First-principles data

According to HSE06 hybrid DFT, tetragonal AgLaTe2 [P-42_1m, no. 113] has a calculated band gap of 1.64 eV.
At the r2SCAN meta-GGA level, orthorhombic W6GeSi [Pmma, no. 51] shows a shear modulus of 168 GPa and a Young's modulus of 420 GPa.
At the r2SCAN meta-GGA level, Co8NiCu6 [P-3m1] shows a volume of 11.0 Å³ per atom.
According to r2SCAN+U, orthorhombic W2Ti21O48 [Amm2, no. 38] has a density of 4.66 g/cm³.
As measured, Ga0.75Al0.25As (alloy, F-43m) has a band gap of 1.81 eV (film, 300 K, direct, reflectivity). According to G0W0@r2SCAN, luzonite-type AlGa3As4 has a calculated band gap by G0W0 of 1.90 eV.
According to r2SCAN meta-GGA, monoclinic Ca2SrGeS4 [Cm, no. 8] has a formation energy of -1.89 eV per atom.
According to r2SCAN+rVV10, the (011) surface of AcSCl [Pnma] has a surface energy of 0.50 J/m².
At the r2SCAN+rVV10 level, tetragonal ZnMgO2 [I4_1/amd, no. 141] shows a density of 5.35 g/cm³, an energy above competing phases of 34 meV/atom and a cohesive energy of 4.61 eV/atom.
At the r2SCAN meta-GGA level, Na8Bi3Nb5O24 [R3] shows a calculated band gap of 2.32 eV.
According to vdW-DF3-opt2, Ba8Zr3TiSe2S14 [C2/m] has a density of 4.43 g/cm³ and an energy above competing phases of 9 meV/atom.
According to DD-r2SCANH with spin-orbit coupling, orthorhombic TlGeCl3 [Pna2_1, no. 33] has a calculated band gap of 4.15 eV.
According to r2SCAN+U, triclinic VBaO3 [P1, no. 1] has a density of 6.02 g/cm³ and an energy above competing phases of 63 meV/atom.
In experiments on YPO4 (xenotime, I41/amd), the density is 4.277 g/cm³ (X-ray density). At the r2SCAN meta-GGA level, monoclinic YPO4 [P2_1/c, no. 14] shows a density of 4.48 g/cm³, an energy above competing phases of 38 meV/atom and a cohesive energy of 6.41 eV/atom.
According to r2SCAN meta-GGA, trigonal MoNbTi [P3m1, no. 156] has a net magnetic moment of 0.00 μB per atom.
According to r2SCAN meta-GGA, triclinic K3AgMg4(PO4)4·4H2O [P1, no. 1] has a shear modulus of 27 GPa and a Young's modulus of 69 GPa.
According to r2SCAN meta-GGA, Ba5Sr12ZnFe12N24 [P1] has a largest atomic moment of 1.83 μB and a magnetisation of 0.00 T.